Computed values

According to r2SCAN+U, Sc2GaTiO5 [P2/c] has a largest atomic moment of 0.61 μB, a magnetisation of 0.00 T, a size of the spin polarisation at Fermi level of 0.00 % and a lead of parallel spins over the best other order of -133 meV per magnetic atom.
According to HSE06+D3, triclinic C26H22O2N6S16 [P-1, triclinic] has a calculated least direct gap of 1.33 eV, a density of 1.69 g/cm³ and an energy above competing phases of 296 meV/atom.
According to HSE06+D3, triclinic Cu3Sn2O5 (copper tin oxide) [P1, triclinic] has a magnetic moment of 0.00 μB/atom.
At the r2SCAN+rVV10 level, triclinic Te2Se2O3 [P1, triclinic] shows a formation energy of -0.69 eV/atom.
At the r²SCAN level, MgAl2ZrN4 [Pc] shows a magnetic moment of 0.00 μB/atom.
According to PBEsol+DMFT at 600 K, paramagnetic, KBaNbMoO6 [Fddd] (double counting: following, bands: pbesol, kelvin: 600) has a paramagnet's gap by DMFT of 0.0 eV, a mass enhancement by DMFT of 2.03, an electronic heat capacity coefficient γ by DMFT, per formula unit of 29.8 mJ/(mol K²), a paramagnet's largest lasting local moment along one axis by DMFT of 0.87 μB and a largest instantaneous local moment along one axis by DMFT of 1.85 μB.
According to r²SCAN, Mn2SeS [P-6m2] has a magnetic moment of 0.00 μB/atom.
According to r²SCAN, Mn2Nb Laves phase has a density of 7.65 g/cm³, an energy above competing phases of -38 meV/atom, a cohesive energy of 4.35 eV/atom and a states at Fermi level of 0.78 per eV per atom.
At the r²SCAN level, Fe2TiSi [Pnma] shows a density of 5.90 g/cm³, an energy above competing phases of 229 meV/atom, a cohesive energy of 4.97 eV/atom and a states at Fermi level of 0.58 per eV per atom.
At the r2SCAN+U level, MnScThO5 [P-1] shows a volume of 12.3 Å³/atom.
According to r²SCAN, hexagonal WBeB (tungsten beryllium boride) [P63/mmc, hexagonal] (elements: B and Be) has an energy of the cheapest swap of B and Be of 0.49 eV.
At the SCAN level, trigonal Ti4Al2N (titanium aluminum nitride) [P-3m1, trigonal] shows a density of 4.17 g/cm³ and a states at Fermi level of 0.51 per eV per atom.
At the GGA-PBEsol level, hexagonal intermetallic BaCoPd4 [P-6m2, hexagonal] shows a shear modulus of 43 GPa and a Young's modulus of 114 GPa.
At the r2SCAN+rVV10 level, Mn3ZrS5 [Cm] shows a density of 3.74 g/cm³, an energy above competing phases of 55 meV/atom and a cohesive energy of 4.81 eV/atom.
According to AFQMC on cohesion (against r2SCAN), tetragonal BeAg2SiO4 [I-4, tetragonal] has a correction by AFQMC to the cohesive energy of -0.03 eV per atom.
According to r²SCAN, monoclinic AgNOF4 [P21/c, monoclinic] (species: F2) has a mean energy to give off all its F2 of 3.02 eV per molecule and a mass that it can give off as F2 of 35.5 %.